Within r2SCAN+rVV10, the reaction Ru(tmm)(CO)3 → C7H5O3Ru* + H* (by C-H scission; Ru(tmm)(CO)3 = tricarbonyl(trimethylenemethane)ruthenium) at a full inhibitor layer of benzaldehyde (bound by benzaldehyde → C7H5O* + ½ H2; 2.5 per nm²), less one molecule per cell, on bare Ru(0001) surface (lateral cell area: 1.57 nm²) is found to have a Bader charge of the reacting C atom at the transition state of -0.38 e and a Bader charge of the reacting H atom at the transition state of -0.04 e.